## SrScSb (P4/nmm)
MGGAC results
electronic DOS in a window of about ±0.2 eV centered on the Fermi energy: 0.741 states/eV per atom

## L12 TiPd3 (Pm-3m), (311) surface, 4.7 Å film
DFT-PBEsol results
electronic DOS in a window of about ±0.2 eV centered on the Fermi energy: 0.593 states/eV per atom

## bct Sn (I4/mmm), (101) surface, 12.8 Å film
DFT-r2SCAN results
electronic DOS in a window of about ±0.2 eV centered on the Fermi energy: 0.563 states/eV per atom

## TaNb6Mo2 (C2/m), (100) surface, 19.5 Å film
DFT-PBEsol results
electronic DOS in a window of about ±0.2 eV centered on the Fermi energy: 1.065 states/eV per atom

## RhCu$_{8}$ (I4/mmm, no. 139), (110) face, 16.1 Å film
DFT (LDA) results
electronic DOS in a window of about ±0.2 eV centered on the Fermi energy: 0.433 states/eV per atom

## ThCo, (001)-cut slab, about 8 Å thick, with Pt for the outermost Co
r2SCAN+rVV10 results
electronic DOS in a window of about ±0.2 eV centered on the Fermi energy: 0.684 states/eV per atom

## Fe (elemental iron) (Fm-3m, no. 225), (111) face, 11.8 Å film
DFT (LDA) results
electronic DOS in a window of about ±0.2 eV centered on the Fermi energy: 1.951 states/eV per atom
maximum local spin moment: 0.000 μ_B

## HfFe4Ge2 (P42/mnm), (100) surface, 3.5 Å film
DFT-PBEsol results
electronic DOS in a window of about ±0.2 eV centered on the Fermi energy: 0.744 states/eV per atom
electron spin polarization in an energy window around E$_{F}$: -2.36 %
maximum local spin moment: 2.486 μ_B

## PtCuAl (F-43m, no. 216)
DFT-r2SCAN results
electronic DOS in a window of about ±0.2 eV centered on the Fermi energy: 0.339 states/eV per atom
average band velocity magnitude at E$_{F}$: 9.084 10⁵ m/s

## MgScPt (P-62m), (10-10) surface, 12.3 Å film
HSE03 results
electronic DOS in a window of about ±0.2 eV centered on the Fermi energy: 0.625 states/eV per atom

## Mn4FePtNi4 (P4/m), (110) surface, 4.7 Å film
PBEsol+SOC results
electronic DOS in a window of about ±0.2 eV centered on the Fermi energy: 0.611 states/eV per atom
maximum local spin moment: 3.878 μ_B
maximum absolute m$_{orb}$ over all atomic sites: 0.052 μ_B

## Mo$_{4}$Cr$_{3}$ (I4/mmm, no. 139), (100) face, 4.5 Å film
DFT-PBEsol results
remark: doubtful
electronic DOS in a window of about ±0.2 eV centered on the Fermi energy: 1.029 states/eV per atom